{"formula": "Li2ZnGeTe4", "sg": "I-4", "xc": "r²SCAN", "remark": "without LO-TO splitting", "top zone-centre optical mode [cm⁻¹]": 332}
{"formula": "Ba4N2HBr", "sg": "R-3m", "xc": "r²SCANh+SOC", "calculated minimum direct energy gap [eV]": 1.984}
{"formula": "Ca4TeSeF4", "sg": "Cmmm", "case": "ε_biax = +3% in the (001) plane, all other strains zero", "xc": "HSE", "calculated band-gap energy [eV]": 2.78}
{"formula": "TaSi4C4Sn", "sg": "P3m1", "xc": "r²SCAN-L", "DOS within ~0.2 eV of EF [states/eV per atom]": 0.382}